Calculated properties

We ran HISS + one-dimensional multiphonon theory with HSE06 coupling on a N_O center in hafnium oxide (Pca21) (3-coordinate O site, mean O–Hf bond length 2.10 Å, spin-only moments 1 μB (charge +2) and 0 μB (charge +1), charge +2 in a higher-lying local minimum) (remark: other routes probably dominate; such values missed their lab check badly, and real capture can be far faster) and found that its direct non-radiative multiphonon capture cross-section for holes at 300 K, defect initially in charge state +1 is 2.3e-19 cm².